Calculated properties

With DFT-PBEsol, we obtain for the band of the bend of OH bonded to Si (mixed with the antisymmetric Si-O stretch of O bonded to two Si; the 2nd highest in wavenumber of 3 such; one mode per cell) at the reacting site before the step O-H* + O-SiMe2(NMe2)* → (O)2SiMe2* + HNMe2 (earlier: SiMe2(NMe2)2 binds at O-H and loses NMe2 as HNMe2) on amorphous SiO₂ surface with 4.1 OH groups per nm² (A_cell = 1.5 nm²) (remark: not checked against measurements; one small patch, and a learned potential made the glass; rough, from few k-points) an integrated IR absorption intensity per cell, summed over both in-plane polarisations of 67 km/mol.
With r2SCAN+rVV10, we obtain for initially bare β-Si3N4(10-10), after adsorbing 6.8 HF per nm² (1.32 nm² cell) (remark: a rebuilt layer, which a real surface needn't reach) a q_H from Bader charge analysis, averaged over added H with 1 N in the first coordination shell of 0.41 e and a mean H-N bond length for added H bonded to 1 N of 1.014 Å.
With r2SCAN+rVV10, we obtain for a free-standing (100) slab of polar orthorhombic (Pca21) ZrO₂ with 8 cation layers (polar axis along c, in-plane lattice parameters relaxed, areas refer to the as-cut cell, clean surfaces) (remark: not checked against measurements; the film left that phase as it relaxed, and what it became depends on the search) a surface excess energy per unit area relative to the parent crystal, averaged over both sides of 1.439 J m⁻², a ΔE_tot w.r.t. the bulk P21/c phase of 323.8 meV per cation and a size of the vacuum-level shift from one face to the other of 0.00 eV.
With rev-vdW-DF2, we obtain for the dissociation of adsorbed CH₃CH(CH₂)OH into adsorbed CH₂CH(CH₂)OH and H on Ir(111) a d(C–H) at the transition state for the bond being cleaved of 1.46 Å, a magnitude of the TS imaginary frequency with the slab atoms held fixed of 793 cm^-1, a Q_ads^TS (Bader, net) of -0.04 e and a ΔZPE‡ (forward) of -0.14 eV.
With transition-state theory on PBE0-D3(BJ), we obtain for the gas-phase reaction Si(OMe)3(OiPr) → Si(OH)(OMe)3 + propene (remark: not checked against measurements) a decadic logarithm of k∞ in s⁻¹ at a temperature of 200 °C of -13.4, a decadic logarithm of k∞ in s⁻¹ at a temperature of 300 °C of -8.7 and a decadic logarithm of k∞ in s⁻¹ at a temperature of 400 °C of -5.3.
With r2SCAN with semicore states, we obtain for a Ga atom (bonded to 5 O at 1.92 to 2.01 Å) in amorphous oxide of In and Ga in the atomic ratio 1:1 (defect-free quenched configuration #1) (remark: such values missed their lab check; a learned potential made the glass) a ⁷¹Ga quadrupole coupling constant (C_Q) of 12.3 MHz.
Calculations on an O atom (bonded to 2 In and 1 Ga; 3.79 Å from the defect) at an O vacancy (charge +2; the missing O was bonded to 2 In and 1 Zn; nearest metals In at 2.0 Å, In at 2.1 Å, Zn at 2.8 Å, Zn at 3.5 Å and Ga at 3.6 Å) in amorphous InGaZnO₄ with HSE06 on r2SCAN geometries (remark: such values missed their lab check; a learned potential made the glass; includes a lasting rearrangement of the glass) yield an electric quadrupole coupling constant C_Q of the O-17 nucleus of 4.75 MHz.
Calculations on the gas-phase dissociative electron attachment e⁻ + SeHI → SeH + I⁻ with PBE0-D3(BJ)//ωB97X-D3(BJ) (remark: not checked against measurements) yield a minimum energy thermochemically required for the reaction at 0 K of -1.18 eV.
Calculations on an O vacancy near the interface of amorphous HfO2 on amorphous In3GaZn2O8 (5.5 Å into the amorphous In3GaZn2O8 from interface 2, at a site bonded to 1 Ga + 1 In + 1 Zn) with TASK (remark: one site in one model; the glass itself may hold the carrier; a nearby site is lower; a lower state of another sort isn't counted; not converged with the cell's size; a lower structure may be missing; the same calculation in HSE06 missed its lab check) yield a defect level (+2/0) above E_V of a-In₃GaZn₂O₈ of 1.81 eV.
With a collision-limit estimate on ωB97M(2)//PBE0-D3(BJ), we obtain for the gas-phase reaction ReI(CO)5 → ReI(CO)4 + CO (remark: not checked against measurements) a log₁₀ of the upper-bound high-pressure-limit rate coefficient in s⁻¹ at 200 °C of 2.8, a log₁₀ of the upper-bound high-pressure-limit rate coefficient in s⁻¹ at 300 °C of 5.5 and a log₁₀ of the upper-bound high-pressure-limit rate coefficient in s⁻¹ at 400 °C of 7.4.
With HSE06 ΔSCF on r2SCAN geometries, we obtain for an O atom (of a hydroxyl; neighbours Ga at 1.87 Å (which has 4 O), Zn at 1.96 Å (4 O); H at 0.999 Å; 1.0 Å from the defect) at interstitial H (charge -1; as a hydroxyl; nearest metals Ga at 2.4 Å, Zn at 2.6 Å, Zn at 2.8 Å, In at 2.9 Å and Ga at 3.0 Å) in amorphous indium gallium zinc oxide with an atomic ratio of In:Ga:Zn = 4:2:3 (remark: a learned potential made the glass; metals trap two of the electrons, and in HSE06 such forms are almost never as stable as charge +1; without the cell's charged background, about 0.2 eV higher per unit of positive charge) a ΔBE(O 1s) relative to the O mean in the defect-free film of 1.88 eV.
With r2SCAN + transition-state theory with r2SCAN vibrations, we obtain for V_NiV_Al in Ni₂Al₃ (No. 164) (remark: this method missed its lab check on diffusion in compounds; a lower path may exist) a log10(D_defect,c / cm² s⁻¹) at 300 °C of -15.6.
With B3LYP-D4/C-PCM, we obtain for the first transition state in the aqueous cleavage of the Si-Si bond of SiH(SiH3)(OH)-SiH3 (a cluster model of silicon) by water (helped by H3PO4) (3 further explicit waters, etchant at 1 mol/L, associative path; at this point: Si-O forms and H transfer) a length of the Si–Si bond to the leaving group of 2.358 Å, an imaginary-mode frequency ν_i (magnitude) of 126 cm^-1, a r(Si–O, forming) of 1.991 Å and an angle between the incoming and leaving groups at the reaction center of 89 °.
With r2SCAN+rVV10, we obtain for substitutional N_O defect at the (010) 180° domain wall of Pca2_1 Hf₀.₅Zr₀.₅O₂ (polar layers in register with no change of tetragonal pattern, alternating cation planes normal to c, defect with q = -1 at (0.25, 0.75, 0.25) referred to the non-polar parent cell, O site in 3-fold coordination, domain boundary area of 53 Å² per defect) (remark: not checked against measurements; the wall slides freely from some places; the wall is held partway through a step, so it depends on the defects' spacing; uncorrected for its images' field, which can attract the wall) a defect–domain-wall binding energy (positive = attractive) of 0.236 eV.
Calculations on the gas-phase dissociation nBuSH → nBu + SH (parent molecule: 1-butanethiol) with PBE0-D3(BJ)//ωB97X-D3(BJ) (remark: not checked against measurements) yield a bond dissociation energy at 0 K of 3.08 eV.
Calculations on heavily tellurium-doped Si₃Ge (P-4m2) with 12.5% germanium-site substitution (1.5×10²¹ cm⁻³) (ordered alloy phase, periodic dopants in the neutral charge state, lattice vectors of the r2SCAN-relaxed undoped host) with DFT-r2SCAN (remark: not checked against measurements) yield a spin–orbit coupling (SOC) contribution to the Fermi level position above the conduction band bottom for rigid-band filling of the pure host to the same electron density of 0.000 eV.
With B2GP-PLYP-D3(BJ)//ωB97X-D3(BJ), we obtain for the gas-phase ion-pair formation e⁻ + Mo(NtBu)2H → Mo(NtBu)2⁺ + H⁻ + e⁻ (remark: not checked against measurements; spin-contaminated) a minimum energy thermochemically required for the reaction at 0 K of 9.14 eV.
Calculations on Sb_Mo in body-centered cubic Mo with RPBE (remark: the same calculation in PBEsol missed its lab check) yield a defect relaxation volume of 4.1 Å3, a formation energy sensitivity to equibiaxial tensile strain in the (110) plane, ∂E_form/∂ε of -70 meV/% and a strain coefficient of the formation energy for uniaxial stress along [100], tension positive of -31 meV/%.
With DFT-HSE06, we obtain for wurtzite AlN with Si on 2.08% of the cation sites and C on 2.08% of the anion sites (stress-free, one quasi-random Al47SiCN47 cell, single domain) (remark: the same calculation in r2SCAN+rVV10 missed its lab check) a d33 of 5.2 pm/V, a d31 of -2.1 pm/V, a d15 of -2.6 pm/V and an effective d33,f of a film clamped by its substrate, along c of 4.02 pm/V.
With PBE0-D3(BJ), we obtain for the gas-phase reaction Nb(OiPr)5 → NbH(OiPr)4 + Me2CO (remark: not checked against measurements; the saddle lies below the separated products) a single-step barrier height in enthalpy at 298 K of 154.5 kJ/mol and an entropy of activation at 298 K and 1 bar (one step) of -17 J/(mol K).
Calculations on an isolated pair of neutral Na and As atoms (lowest electronic state found, head-on collision, by centre-of-mass energy) with scalar-relativistic CCSD(T) (remark: not checked against measurements) yield a minimum approach distance at an energy of 1000 eV of 0.4485 Å and a minimum approach distance at an energy of 3000 eV of 0.2958 Å.
With DFT-HSE06, we obtain for Be_Hf in monoclinic HfO₂ (No. 14) (net magnetization 0 μB (q = 0), 1 μB (q = -1), metastable geometry for q = -1) (remark: it has rearranged away from the named sites; the same atoms are lower as another defect; one charge is never the lowest (negative U); the carrier changes its orbital on the way; one vibration describes it poorly; the host also self-traps holes; such barriers missed their lab check, and real ones can be far lower) a ΔE_b for hole capture, q = -1 (classical, from potential energy curves along the configuration coordinate) of 0.56 eV.
Calculations on TaH2 (Fm-3m) (r2SCAN structure) with LAK + Boltzmann transport with a constant mean free path (remark: not checked against measurements) yield a three-axis-averaged transverse orbital Δρ/ρ(0) at Bℓ = 100 T nm (ℓ the mean free path) of 0.44 %, a three-axis-averaged transverse orbital Δρ/ρ(0) at Bℓ = 1000 T nm (ℓ the mean free path) of 17 %, an orbital contribution to the longitudinal magnetoresistance at Bλ = 100 T nm, averaged over x, y and z of 0.10 % and an orbital contribution to the longitudinal magnetoresistance at Bλ = 1000 T nm, averaged over x, y and z of 4.2 %.
With ωB97M-V//ωB97X-D3(BJ), we obtain for the gas-phase dissociation i-C3F7I⁺ → CF3CFICF2⁺ + F (parent molecule: heptafluoro-2-iodopropane) (remark: not checked against measurements) a dissociation energy (T = 0 K) of 3.31 eV.